Simulation summary

We ran derived from AMSET without the carriers' screening of phonons (r²SCAN's bands fitted to HSE06's, with spin-orbit coupling), and from the phonons' Boltzmann equation (r²SCAN) on KInSiTe₄ (I222) (temperature: 300) and found that its n-type zT_max at 900 K with κ_lat extrapolated from 300 K is 0.95.